Within GW (G₀W₀@PBE), NaLa2CsTe4 in P2/m (on the lattice of NaLa2TlTe4) is found to have a calculated minimum vertical band gap of 2.104 eV.
Within PBEsol, Li3NbO4 in I4/mmm is found to have a calculated electronic band gap of 1.17 eV.
Ag2 Pb1 S4 Sr1 in #121 (+1.5% [100] uniaxial strain) was studied in r²SCAN (remark: without LO-TO splitting), where its top zone-centre optical mode equals 296 cm^-1.
Within PET-OMat-S (machine-learned potential), Mg1 Se2 Zn1 in #160 ((0001) plane strained biaxially by -3%) is found to have an energy difference ΔE with respect to the unstrained lattice of 14.42 meV per atom and an average in-plane stress (σ_xx + σ_yy)/2 (tensile > 0) of -3.150 GPa.
Within HISS, Ag2 Hg1 S4 Sn1 in #121 is found to have a calculated minimum vertical band gap of 1.544 eV and an orientationally averaged effective hole mass (harmonic average) of 0.384 m₀. When Ag2 Hg1 S4 Sn1 (wurtzite-stannite, Pmn21) is measured, the band gap is 1.32 eV.
As1 Ba1 Ca8 P5 in #1 was studied in PBEsol, where its calculated electronic band gap equals 1.36 eV.
Ca1 Hf2 N4 Sr1 in #99 was studied in r2SCAN+D3(BJ)-ATM, where its E_f equals -1.65 eV/atom.
P1 S2 Se1 Te1 Tl1 in #1 was studied in LDA, where its E_f equals -0.13 eV/atom.
Within PBEsol, Ga1 In3 Se2 Y4 in #6 (+0.8% [010] uniaxial strain) is found to have a DOS within ~0.2 eV of E_F of 0.233 states/eV per atom, an energy difference ΔE with respect to the unstrained lattice of 0.484 meV per atom and a uniaxial stress σ (positive in tension) of 0.771 GPa.
Within PBEsol+DMFT, O3 Ti5 Zr1 in #157 is found to have a largest long-lived d-shell local moment in the paramagnetic state of 0.077 Bohr magnetons, a largest instantaneous d-shell moment m_inst of 1.575 Bohr magnetons and a mass enhancement m*/m of 1.202.
K2GeH6 in Fm-3m was studied in LDA, where its min. optical phonon freq. at Γ (imag. as negative) equals 142.8 cm^-1.
Ba3 Ca2 S6 Sr1 in #8 was studied in PBEsol, where its bulk modulus B equals 51 GPa.